Calculated properties

When a (010) thin film of RbAg2Cl3 (about 8 Å thick (on the ordered crystal's own axes), with Na for the outermost Ag) is calculated with r2SCAN meta-GGA, the ionization potential is 5.65 eV.
When a (110)-oriented ordered Mg0.5Cd0.5Te surface [Pmc21] (11.9 Å film) is calculated with r2SCAN+D4, the ionization potential is 5.81 eV.
We ran HSE12s on a sheet of YFBr2 [P63/mmc] (1 layer) and found that its ionization potential is 8.51 eV.
We ran DFT (PBEsol) on a (010)-oriented SrAu2SiSe4 surface [I222] (15.4 Å film) and found that its ionization potential is 4.96 eV.
We ran r2SCAN meta-GGA on a (001)-oriented surface of barite (barium sulfate) (3.6 Å film) and found that its ionization potential is 6.67 eV.
We ran HSE03 on a two-dimensional crystal of ZrGeSSe3 [Cmc21] (1 layer) and found that its ionization potential is 5.49 eV.
We ran MS1 on a (110)-oriented ZnSiSb2 surface [I-42d] (10.7 Å film) and found that its ionization potential is 4.80 eV.
We ran HSE12s on substitutional tin on the hafnium site (Sn_Hf) (next to 2 S and 4 Se) in a sheet of Hf2Zr3S7Se3 (1 in 4) and found that its ionization potential is 6.77 eV.
We ran N12 on a (010)-oriented CuAlSTe surface [Cc] (4.0 Å film) and found that its ionization potential is 5.21 eV.
We ran DFT (PBEsol) on a (11-20)-oriented MgSn2As2 surface [R-3m] (6.1 Å film) and found that its ionization potential is 4.22 eV.
When the (110) surface of BaGeAs2 [I-42d] (7.9 Å film) is calculated with HSE06 hybrid DFT, the ionization potential is 4.16 eV.
When the (010) surface of AgCdGaTe3 [Cm] (4.4 Å film) is calculated with WC, the ionization potential is 5.09 eV.
We ran HSE06 hybrid DFT on a (010)-oriented ordered LiBr0.5I0.5 surface [Cm] (8.6 Å film) and found that its ionization potential is 7.35 eV.
When a (010)-oriented Tl2PdHgCl6 surface [C2/m] (10.2 Å film) is calculated with HLE17, the ionization potential is 7.87 eV.
When the (001) surface of Zn2ZrF8 [C2/m] (8.5 Å film) is calculated with DFT (PBEsol), the ionization potential is 8.24 eV.
We ran DFT (PBEsol) on the (100) surface of Cd2SeTe [P4/nmm] (4.2 Å film) and found that its ionization potential is 4.66 eV.